Relaxed structures from a DFT study of the aqueous cleavage of the Si-C bond of Si(OH)F2-CH2SiH3 (a cluster model of SiC or SiCO) by NH2O⁻; 3 further explicit waters

They can include metastable forms and fragments. Learned potentials proposed many of the starting structures.

The reactants' complex (1 C, 2 F, 14 H, 1 N, 5 O and 2 Si atoms, charge -1, singlet), relaxed in B3LYP-D4 in a continuum of water:
25
pbc="F F F"
O 0.36 0.247 -1.17
Si -0.997 1.005 -0.927
F -0.832 2.141 0.244
F -1.385 1.942 -2.205
C -2.494 0.022 -0.49
Si -2.451 -0.972 1.1
O 1.354 -1.748 0.22
N 1.408 -1.327 1.581
O 2.631 1.618 -0.487
O 1.229 -0.581 -3.569
O 1.372 1.408 2.111
H 2.155 -0.299 -3.606
H -3.352 0.716 -0.429
H -2.705 -0.675 -1.321
H -2.047 -0.121 2.249
H -3.796 -1.532 1.39
H -1.493 -2.101 1
H 2.319 -1.644 1.928
H 0.963 -0.973 -0.282
H 1.84 1.134 -0.832
H 2.419 1.682 0.466
H 0.71 -1.884 2.086
H 0.904 -0.261 -2.684
H 1.326 0.428 1.916
H 0.564 1.772 1.713

The products' complex (1 C, 2 F, 14 H, 1 N, 5 O and 2 Si atoms, charge -1, singlet), relaxed in B3LYP-D4 in a continuum of water:
25
pbc="F F F"
O -2.636 2.831 -0.037
Si -1.566 1.539 -0.195
F -2.9 0.539 -0.548
F -0.252 2.574 0.247
C 0.36 -2.266 -0.979
Si -0.362 -3.035 0.562
O -1.283 0.516 1.138
N -0.079 0.602 1.905
O 2.249 0.36 0.501
O 1.877 1.501 -1.944
O -0.88 1.175 -1.669
H -0.192 -0.137 2.604
H -0.021 -2.775 -1.879
H 1.459 -2.346 -0.975
H -1.841 -2.887 0.599
H 0.194 -2.417 1.794
H -0.056 -4.492 0.619
H 1.378 0.427 1.01
H -0.114 1.486 2.423
H 2.405 -0.59 0.39
H -2.187 3.656 0.194
H 2.233 2.401 -1.893
H 0.089 -1.201 -1.042
H 0.062 1.435 -1.771
H 2.062 1.102 -1.054

An intermediate (1 C, 2 F, 14 H, 1 N, 5 O and 2 Si atoms, charge -1, singlet), relaxed in B3LYP-D4 in a continuum of water:
25
pbc="F F F"
O 0.689 -1.126 1.199
Si 0.278 0.337 0.444
F 1.951 0.719 0.389
F -1.447 -0.207 0.514
C -0.148 1.843 1.478
Si -0.036 1.552 3.318
O -3.116 -0.68 -1.476
N -2.183 -0.263 -2.475
O 2.238 -0.841 -2.542
O 2.548 -2.58 -0.331
O 0.207 0.394 -1.227
H -0.084 -1.678 1.385
H -1.175 2.181 1.261
H 0.54 2.67 1.236
H 1.34 1.16 3.726
H -0.96 0.472 3.757
H -0.392 2.776 4.089
H -2.1 -1.046 -3.13
H -2.638 0.496 -2.991
H -2.611 -0.556 -0.64
H 1.847 -1.268 -3.318
H 2.51 -2.048 -1.156
H 1.485 -0.361 -2.107
H -0.661 0.168 -1.667
H 1.92 -2.114 0.264

An intermediate (1 C, 2 F, 14 H, 1 N, 5 O and 2 Si atoms, charge -1, singlet), relaxed in B3LYP-D4 in a continuum of water:
25
pbc="F F F"
O 0.237 0.696 -2.056
Si 0.587 -0.59 -0.871
F 1.82 -1.269 -1.89
F -0.614 -1.527 -1.732
C 0.858 -1.933 0.506
Si -0.114 -3.5 0.324
O -0.84 0.061 0.219
N -1.79 0.835 -0.446
O -1.663 3.177 1.118
O 0.982 3.002 0.562
O 1.748 0.563 -0.108
H -1.362 1.097 -1.365
H 1.928 -2.207 0.541
H 0.618 -1.515 1.5
H 0.185 -4.475 1.423
H -1.587 -3.291 0.386
H 0.185 -4.238 -0.936
H -2.662 0.309 -0.597
H -1.977 1.699 0.112
H -1.81 2.995 2.058
H 0.841 1.441 -1.94
H 1.272 2.063 0.341
H -0.677 3.143 0.997
H 2.229 0.15 0.622
H 1.608 3.315 1.231
